- gaseous VO(OiPr)3, name: triisopropoxooxovanadium: binary-encounter-Bethe (BEB) theory on Hartree-Fock orbitals with an ωB97M-V threshold (remark: not checked against measurements; Hartree-Fock's electronic state may differ from DFT's) 70 eV total electron ionisation (EI) cross-section 30.7 Å², 100 eV total electron ionisation (EI) cross-section 30.8 Å², 200 eV total electron ionisation (EI) cross-section 25.5 Å², 500 eV total electron ionisation (EI) cross-section 15.5 Å², 1000 eV total electron ionisation (EI) cross-section 9.50 Å²
- gaseous SeMe, name: methylselenium: binary-encounter-Bethe (BEB) theory on Hartree-Fock orbitals with an ωB97M-V threshold (remark: not checked against measurements) 70 eV total electron ionisation (EI) cross-section 7.25 Å², 100 eV total electron ionisation (EI) cross-section 6.79 Å², 200 eV total electron ionisation (EI) cross-section 5.10 Å², 500 eV total electron ionisation (EI) cross-section 2.86 Å², 1000 eV total electron ionisation (EI) cross-section 1.71 Å²
- gaseous GeMe(OH)2, name: dihydroxo(methyl)germanium: binary-encounter-Bethe (BEB) theory on Hartree-Fock orbitals with an ωB97M-V threshold (remark: not checked against measurements) 70 eV total electron ionisation (EI) cross-section 9.33 Å², 100 eV total electron ionisation (EI) cross-section 9.26 Å², 200 eV total electron ionisation (EI) cross-section 7.56 Å², 500 eV total electron ionisation (EI) cross-section 4.53 Å², 1000 eV total electron ionisation (EI) cross-section 2.77 Å²
- gaseous Pd(allyl)H, name: (allyl)hydridopalladium: binary-encounter-Bethe (BEB) theory on Hartree-Fock orbitals with an ωB97M-V threshold (remark: not checked against measurements; Hartree-Fock's electronic state may differ from DFT's) 70 eV total electron ionisation (EI) cross-section 13.0 Å², 100 eV total electron ionisation (EI) cross-section 12.8 Å², 200 eV total electron ionisation (EI) cross-section 10.4 Å², 500 eV total electron ionisation (EI) cross-section 6.28 Å², 1000 eV total electron ionisation (EI) cross-section 3.85 Å²